At the HSE06 with spin–orbit coupling level, In0.375Al0.625As0.9375P0.0625/In0.6875Al0.3125As0.3125P0.6875 (substrate: InP(110)) shows a conduction band lineup (In0.6875Al0.3125As0.3125P0.6875 measured from In0.375Al0.625As0.9375P0.0625) of -0.158 eV, a valence band lineup (In0.375Al0.625As0.9375P0.0625 measured from In0.6875Al0.3125As0.3125P0.6875) of 0.111 eV, a calculated bandgap of In0.375Al0.625As0.9375P0.0625 of 1.58 eV and a calculated bandgap of In0.6875Al0.3125As0.3125P0.6875 of 1.53 eV.
According to r2SCAN+rVV10, Li(110)/SrNb4O6(001) has a separation work of 1.71 J m⁻², a minimum distance across the interface d_min of 1.87 Å and a contact potential difference V_CPD of 0.257 eV.
At the HSE06 with spin–orbit coupling level, CdSe/Zn0.5625Mg0.4375S0.4375Te0.5625 (substrate: ZnTe(110)) shows a conduction band lineup (Zn0.5625Mg0.4375S0.4375Te0.5625 measured from CdSe) of 0.893 eV, a valence band lineup (CdSe measured from Zn0.5625Mg0.4375S0.4375Te0.5625) of -0.435 eV, a calculated bandgap of CdSe of 1.38 eV and a calculated bandgap of Zn0.5625Mg0.4375S0.4375Te0.5625 of 1.84 eV.
At the r2SCAN+rVV10 level, P-4m2 InGaSb2(100) [zincblende (110)] on I-42d ZnSiAs2(110) shows a separation work of 0.790 J m⁻², a minimum distance across the interface d_min of 2.39 Å and an interface dipole barrier of -0.579 eV.